compound & case & functional & remark & result \\
\hline
indium zinc oxide (amorphous, 1 In per 2 Zn) & O atom (bonded to 2 In and 1 Zn; 3.24 Å from the defect) at an O vacancy (charge +2; the missing O was bonded to 2 In and 2 Zn; nearest metals Zn at 1.9 Å, In at 1.9 Å, Zn at 2.0 Å, In at 2.5 Å and Zn at 3.0 Å) & HSE06 on r2SCAN geometries & such values missed their lab check; a learned potential made the glass & ¹⁷O quadrupole coupling C_Q (eQV_zz/h) 4.17 MHz \\
gallium zinc oxide (amorphous, 5 Ga per 1 Zn) & O atom (bonded to 2 Ga and 1 Zn at 1.82 to 2.20 Å), quenched sample no. 4, free of defects & LAK on r2SCAN geometries & such values missed their lab check; a learned potential made the glass & ¹⁷O quadrupole coupling C_Q (eQV_zz/h) 3.83 MHz \\
gallium zinc oxide (amorphous, 1 Ga per 1 Zn) & O atom (bonded to 1 Ga and 2 Zn; 3.23 Å from the defect) at interstitial H (charge -1; as H on metal; nearest metals Zn at 1.7 Å, Ga at 1.8 Å, Zn at 3.1 Å, Zn at 3.2 Å and Ga at 3.2 Å) & r²SCAN & such values missed their lab check; a learned potential made the glass; usually not the lowest form at this charge & ¹⁷O quadrupole coupling C_Q (eQV_zz/h) 5.36 MHz; quadrupole asymmetry parameter η 0.41 \\
amorphous Ga-Zn oxide (Ga:Zn = 1:2) & O atom (bonded to 1 Ga and 2 Zn; 2.02 Å from the defect) at interstitial H (charge -1; as a hydroxyl; nearest metals Zn at 2.4 Å, Zn at 2.5 Å, Ga at 2.6 Å, Zn at 2.7 Å and Ga at 3.2 Å) & r²SCAN & such values missed their lab check; a learned potential made the glass; the structure isn't a minimum in HSE06; metals trap two of the electrons, and in HSE06 such forms are almost never as stable as charge +1; includes a lasting rearrangement of the glass & ¹⁷O quadrupole coupling C_Q (eQV_zz/h) -4.18 MHz; quadrupole asymmetry parameter η 0.62 \\